{"compound": "N-incorporated SiO2 on the polar surfaces of 4H-SiC", "system": "Si atom (bonded to 2 O at 1.65 to 1.69 Å, 1 N at 1.76 Å and 1 C at 1.90 Å; 1.9 Å from the defect's centre; 2.1 Å into the amorphous SiO2 from the interface at the Si face (0001) of 4H-SiC) at an O vacancy (charge +1; spin moment 1 μB; 2.0 Å into the amorphous SiO2 from the interface at the Si face (0001) of 4H-SiC) in a stack", "method": "r2SCAN ΔSCF on HSE06 geometries", "remark": "atoms' shifts narrowly missed their lab check; one small model of the interface; the mean of any spin-split line; atoms move off their sites; the carrier is trapped on other atoms nearby; the frozen core made Si's shifts 12% too large in test molecules; includes this model's interface dipole", "Si 2p BE shift (reference: mean peak position inside defect-free 4H-SiC) [eV]": 1.79}